First-principles data

| crystal | space group | case | theory | remark | result |
|---|---|---|---|---|---|
| elementary step *SiHCl2 → *SiHCl + *Cl on tetragonal-phase MoSi2(110) with mixed Mo/Si termination | - | - | RPBE//rev-vdW-DF2 | the top lies below the separated reactants or products | activation barrier from the adsorbed reactant -0.06 eV |
| (CH3)3CNH2 on the N/Ti-terminated (100) surface of TiN | - | - | rev-vdW-DF2 | this method missed its lab check on binding energies | harmonic free energy of adsorption at 10 Pa (200 °C) 0.25 eV; harmonic free energy of adsorption at 10 Pa (300 °C) 0.51 eV; harmonic free energy of adsorption at 10 Pa (400 °C) 0.76 eV |
| thermal ALD of Mo on Mo(111) from Mo((CH3)3CN)2(N(CH3)2)2, then H2O | - | doses: 10 Pa for 2 s then 100 Pa for 10 s, with 5 s purges | a mean-field microkinetic model on r2SCAN+rVV10//rev-vdW-DF2 (worse than guessing on published processes) | this model missed its lab check; the model has no sink for the precursor's carbon, so any that stays limits growth; saturation is unsure, as dense layers rebuild the surface; self-limited growth, with solid MoO2 favoured; not yet steady | net Mo growth per cycle (300 °C) 0.69 atoms/nm² |
| near-interface V_O at the 4H-SiC(11-20)/SiO2 interface | - | within a-SiO2, 3.9 Å beyond interface 1, first shell of 2 Si | DFT-HSE06 | one site in one model; shallow levels aren't counted | stable charge across the gap of 4H-SiC 0.00 e |
| dissociative ionization of gaseous ZrF2Cl2 into ZrFCl2 + F⁺ + 2 e⁻ by electron impact | - | - | CCSD(T)//ωB97X-D3(BJ) | not checked against measurements | thermochemical threshold energy at 0 K 23.92 eV |
| wurtzite GaN with Sc on 50% of the cation sites, with the dopants filling adjacent basal planes in turn | - | stress-free, Ga24Sc24N48 cell, uniform polarization reversal through the layered hexagonal structure | r2SCAN+rVV10 | - | volume per cation site (at the transition state) 24.50 Å³; c/a ratio (at the transition state) 1.299; calculated band gap (at the transition state) 2.07 eV |
| HfCl4 adsorbed on 4H-SiC(000-1), with one H on each top C atom | - | coverage 1.02 per nm², intact | ωB97M-V//r2SCAN+rVV10 | not checked against measurements | adsorption energy (negative if bound) -0.47 eV |
| Ruddlesden-Popper phase Ca4Sn3O10 | - | P21/c, stress-free | r2SCAN+rVV10 | not checked against measurements; the Ruddlesden-Popper cell can't hold tilts that may lower it | effective coordination number of Sn 6; largest displacement of Sn from its ideal site 0.13 Å; largest displacement of O from its ideal site 0.64 Å |
| reduced-density amorphous InGaZnO4 (ρ = 4.75 g cm⁻³) | - | Ga atom (neighbours O at 1.83, 1.83, 1.84 and 1.86 Å; nearest metal In at 2.98 Å; 3.48 Å from the defect) at interstitial H (charge 0; as H on metal; nearest metals Zn at 1.6 Å, Ga at 3.5 Å, Ga at 4.1 Å, Ga at 4.2 Å and In at 4.4 Å) | HSE06 on r2SCAN geometries | a learned potential made the glass; this method's Ga and In couplings were 30 to 70% too small in two measured radicals; the isotropic part lacks core polarization; this form is never the stable one in HSE06 | isotropic ⁶⁹Ga hyperfine coupling -30.0 MHz; principal ⁶⁹Ga hyperfine value (smallest in size) -27.9 MHz; principal ⁶⁹Ga hyperfine value (middle in size) -30.8 MHz; principal ⁶⁹Ga hyperfine value (largest in size) -31.2 MHz |
| β-Si3N4 | - | carbon-carbon pair (CSi–CSi), charge +1, Cs symmetry, atom: the defect's C with the longer distance to its nearest N, with 4 N as neighbours | DFT-r2SCAN | - | single-atom (Einstein) wavenumber (stiffest axis, with all other atoms held) 818 cm-1; single-atom (Einstein) wavenumber (middle axis, with all other atoms held) 756 cm-1; single-atom (Einstein) wavenumber (softest axis, with all other atoms held) 747 cm-1 |
| clean Co(0001) surface | - | surface Co atom (bonded to 9 Co, and to Al of the adsorbate; level with the adsorbate-free surface's top heavy atom; one of 3 alike) beside reacted AlCl3 (split into AlCl (on Co) and 2 × Cl (on Co)), surface coverage 1.19 nm⁻² | RPBE ΔSCF on r2SCAN+rVV10 geometries | its lab check passed, but had no case like this; other products may be lower; about the mean of a spin-split line | core-level Co 2p3/2 binding-energy shift (relative to the substrate's own line) -0.10 eV |
| AlN(0001) surface terminated by NH2 on three quarters of the top Al and by NH3 on the remaining quarter | - | reaction N-H* + MoOCl4 → N-MoOCl3* + HCl, 1.00 nm² surface unit cell | r2SCAN+rVV10 | this method missed its lab check on barriers; other bonds change too; the polar slab has an unscreened field | transition-state energy (relative to the separated reactants) -0.09 eV |
| titanium aluminum nitride (Ti2AlN) | P6_3/mmc, No. 194 | ruthenium substitutional on aluminum (RuAl) | DFT-r2SCAN | not checked against measurements | solution energy (against bulk Ru and bulk Al) 0.53 eV |
| CaPb3 intermetallic | Pm-3m, No. 221 | crystal structure from r2SCAN | r2SCAN + Boltzmann transport with a constant mean free path | this method missed its lab check; the lattice has imaginary phonons at 295 K in one or more functionals | apparent carrier density from the size of the mean Hall coefficient at 295 K 0.261 ×10²² cm⁻³; Hall mobility at 295 K per nm of mean free path 10.3 cm²/(V s) |
| acid dissociation [CoF2(H2O)4] ⇌ [CoF2(OH)(H2O)3]⁻ + H⁺ in water | - | - | PBE0-D3(BJ)/SMD//B3LYP-D4 with 12 explicit outer waters | the same calculation in ωB97M-V/SMD missed its lab check; the method's mean absolute error on like measurements is 2.2 log units | pKa at 25 °C 9.0 |
| rutile TiO2 with 2 Ga for Ti and 1 O vacancy in 8 formula units | - | lowest arrangement found, (101) film clamped to the lattice of IrO2, space group P1, the ideal rutile cell's axes | DFT (LDA) | not checked against measurements; for one orientation of the dopants | lattice constant a 4.592 Å; lattice constant b 4.440 Å; lattice constant c 2.957 Å; volume per formula unit 30.13 Å³; largest deviation of a cell angle from 90° 1.7 degrees |